- (SF3)(BF4) (R3): HSEsol computed minimum direct energy gap 8.11 eV, crystallographic density Dx 1.71 g/cm3, energy relative to competing phases -13 meV/atom
- Sc3Pt2AuSnSb2(01-12) slab (P3m1, no. 156): r2SCAN (remark: may be polar) surface energy γ 1.38 J/m2